DFT results

We ran PBEsol on HSE06 geometries on the gallium-hafnium pair (Ga_Al–Hf_Al) in wurtzite aluminum nitride (charge 0, spin 1/2, about C1 symmetry, nucleus: Hf with 5 N at 2.02 to 2.94 Å, part of the defect and with the most spin) (remark: hardly checked against measurements for such a metal; the orbital term is left out, and may be large; the isotropic part lacks core polarization) and found that its isotropic hyperfine coupling constant of ¹⁷⁷Hf is 124 MHz and its axial part (A∥ − A_iso)/2 of the ¹⁷⁷Hf hyperfine tensor is 20.9 MHz.
We ran rev-vdW-DF2 on the reaction Zr(C2H4)CpCl2* → ZrCpCl2* + C2H4* on Al-terminated D023-ZrAl3(110) (remark: this method puts whole depositions too far uphill) and found that its surface reaction energy ΔE, each adsorbate in its own cell is -0.40 eV.